DFT results

We ran r²SCAN on Sb substituting for Si at the coincidence interface of tetragonal WSi2(110) with Ta-terminated WC-type TaN(0001) (most stable site, one solute atom per 0.71 nm², matched at 4:9 surface cells, rotated by 0.2°, TaN strained by 3.1% and 2.3%) (remark: an idealized interface, with no sites tried inside the TaN) and found that its solute-to-nearest-Si distance for the Sb solute is 2.64 Å, its solute-to-nearest-W distance for the Sb solute is 2.69 Å, its solute-to-nearest-Ta distance for the Sb solute is 2.73 Å, its Sb solute charge from Bader analysis is -0.28 e and its Voronoi polyhedral volume of the Sb solute atom is 15.8 Å³.

We ran r²SCAN on antimony substituted for silicon at the (131) twin boundary in C54-structured TiSi2 (most stable site, one solute atom per 0.73 nm², with a the shortest axis and c the longest) and found that its solute-to-nearest-Si distance for the Sb solute is 2.66 Å, its solute-to-nearest-Ti distance for the Sb solute is 2.67 Å, its Sb solute charge from Bader analysis is -0.47 e and its Voronoi polyhedral volume of the Sb solute atom is 15.9 Å³.